DFT results

Crystal & Symmetry & Case & Theory & Remark & Result \\
\hline
C6H6CdN10O2S & P-1 & (101) surface, ending in 2 O (out of C2H2O2N) over S (out of NS), N (out of NS), N, HN2, C2H2N (out of C2H2O2N) and CHN & r2SCAN+rVV10 & - & specific surface energy 0.22 J/m2 \\
MgHfPt₆ & P4/mmm & (112) slab, MgHfPt₆ termination above MgHfPt₆ & r2SCAN & - & vertical relaxation of surface magnesium (negative towards the centre of the slab) 0.11 Å; vertical relaxation of surface hafnium (negative towards the centre of the slab) -0.06 Å \\
Ruddlesden-Popper Sr2TiO4 & I4/mmm & (101) surface, ending in half a plane of O over Sr, from the bulk band edges & r2SCAN & - & conduction band minimum below the vacuum level 2.12 eV \\
2H-tungsten diselenide & P6₃/mmc & complex of oxygen substituting for selenium and rhenium substituting for tungsten & HSE06 & shallow levels aren't counted & highest thermodynamically stable charge state 1 e; lower limit of the stable charge-state range -1 e \\
Al₇BN₈ & Cm & (021) slab, Al₃BN₄ termination above Al₄N₃, from the bulk band edges & r2SCAN & - & E_vac − E_VBM 6.86 eV \\
alpha-quartz silica & P3₂21 & complex of arsenic substituting for silicon and carbon substituting for oxygen & HSE06 & As_Si–C_O can rearrange into a lower defect & pairing energy (energy released on pairing) for Fermi level in the middle of the gap 2.79 eV; pairing energy (energy released on pairing) for neutral defects 3.34 eV \\
alpha-Al2O3 & R-3c & N on O's site next to Si on Al's site & r2SCAN & - & lowest energy found at a separation of 3.22 Å relative to the nearest-neighbor pair (charge state 0) 0.69 eV; lowest energy found at a separation of 3.43 Å relative to the nearest-neighbor pair (charge state 0) 0.73 eV; lowest energy found at a separation of 3.56 Å relative to the nearest-neighbor pair (charge state 0) 0.74 eV; lowest energy found at a separation of 3.86 Å relative to the nearest-neighbor pair (charge state 0) 0.67 eV; lowest energy found at a separation of 4.16 Å relative to the nearest-neighbor pair (charge state 0) 0.63 eV; lowest energy found at a separation of 4.33 Å relative to the nearest-neighbor pair (charge state 0) 0.66 eV \\
Co₅Al₄Ge & P4/mmm & (001) slab, a half layer of Ge termination above Co & r2SCAN & - & local magnetic moment of the topmost Co atoms 0.31 μ_B \\
LiCaYBr6 & P-31c & Li vacancy & r2SCAN+rVV10 with HSE06 band edges & further charges may be stable & zero-phonon line for electron capture in charge state 0 3.94 eV; E_rel (e⁻ capture at q = 0) 1.22 eV; average phonon energy ⟨ħω⟩ for electron trapping at a defect of charge 0 20 meV; Huang–Rhys factor S (lower bound, electron capture, q = 0) 62.3; classical barrier for nonradiative electron capture in the 0 charge state 1.52 eV; luminescence band maximum for radiative capture of an electron by the defect with charge 0 2.72 eV \\
KH & Fm-3m & interstitial Cu, in the growth that favours it most & r2SCAN with HSE06 band edges & - & defect formation energy at mid-gap 0.74 eV \\
Ag2NiCr3Se8 & R-3m & (10-11) surface, ending in Cr over Ag and, on the other side, ending in Ag over 3 Se & r2SCAN & - & γ_avg 0.71 J/m2; mean tensile surface stress averaged over in-plane directions 0.3 N/m \\
CuGeAsS & R3m & arsenic-on-sulfur antisite defect & r2SCAN with HSE06 band edges & - & number of unpaired electrons (q = 0) 1; number of unpaired electrons (q = -1) 0.00 \\
Ba₄InIr₃O₁₂ & C2/m & (001) slab, O termination above BaO₂ & r2SCAN & - & vacuum work function 4.33 eV \\
InGeO₃ & P-31m & fluorine substituting for oxygen & r2SCAN with HSE06 band edges & further charges may be stable & number of unpaired electrons (q = +1) 0.00; number of unpaired electrons (q = 0) 1 \\
HgZnSe2 & I-42d & interstitial Se & HSE06 & - & (2+/+) thermodynamic transition level above the valence band edge 0.40 eV; (2+/+) thermodynamic transition level below the conduction band edge 0.60 eV; (+/0) thermodynamic transition level above the valence band edge 0.43 eV; (+/0) thermodynamic transition level below the conduction band edge 0.57 eV \\
rutile SnO2 & P42/mnm & vacancy of O next to a vacancy of Sn & r2SCAN & v_O–v_Sn can rearrange into a lower defect & (-/2-) thermodynamic transition level above the valence band edge 1.07 eV \\
Sc11Nb3O24 & P1 & interstitial H & r2SCAN with HSE06 band edges & - & (+/-) thermodynamic transition level above the valence band edge 3.67 eV; (+/-) thermodynamic transition level below the conduction band edge 1.13 eV \\
Sr3Sc2O6 & I4/mmm & Cl on O's site, site 4e at 0 0 0.3 & HSE06 & further charges may be stable & (+/0) thermodynamic transition level above the valence band edge 3.28 eV; (+/0) thermodynamic transition level below the conduction band edge 0.77 eV \\
BaCa₂Ge₃O₉ & P-1 & (001) slab, O termination above 2 O, from the bulk band edges & HSE06 & - & E_vac − E_VBM 6.78 eV \\
Tb₂RuB₆ & Pbam & neutral boron-site vacancy, Wyck. 4h, x/a = 0.11, y/b = 0.97, z/c = 0.5, B-rich chemical potentials & r2SCAN & - & formation energy of the unrelaxed defect 3.32 eV; net magnetic moment change without the 4f contribution 0.0 μ_B \\
Zn₄OS₃ & P-43m & neutral zinc-site vacancy, μ_Zn at the Zn-rich limit & r2SCAN & - & defect formation enthalpy ΔH_f 4.09 eV \\
Lu4Hf3O12 & P-1 & O vacancy, site 2i at 0.17 0.43 0.57 & HSE06 & - & (2+/+) thermodynamic transition level above the valence band edge 3.89 eV; (2+/+) thermodynamic transition level below the conduction band edge 2.31 eV; (+/0) thermodynamic transition level above the valence band edge 4.17 eV; (+/0) thermodynamic transition level below the conduction band edge 2.03 eV \\
Cu₂Zn₀.₂₅Mg₀.₇₅SiSe₄ & Pmn2₁ & random substitutional alloy & r2SCAN & - & alloy mixing energy E_mix 0.6 meV per atom; solid-solution interaction parameter W 0.027 eV per shared site; ρ_calc 4.82 g/cm3; excess volume relative to Vegard's law 0.0 % \\
ordered MgSe₀.₂S₀.₈ & I4/mmm & lithium substituting for magnesium, on the 2a site, fractional coordinates 0, 0, 0 & DD-RSH-CAM & further charges may be stable & (+/-) thermodynamic transition level above the valence band edge 0.51 eV; (+/-) thermodynamic transition level below the conduction band edge 3.60 eV \\